Calculated properties

compound & case & theory & bond length from Zn to the ligand's carbonyl O [Å] & shortest Zn–OH2 bond length [angstrom] & length of the longest zinc–water bond [angstrom] \\
\hline
[Zn(CH$_4$N$_2$O)(H$_2$O)$_5$]2+ (solvent: water) & octahedral, singlet, ligand bound by 1 carbonyl O; ligand, in any protonation state: urea & B3LYP-D4/C-PCM with no outer waters & 2.046 & 2.130 & 2.163 \\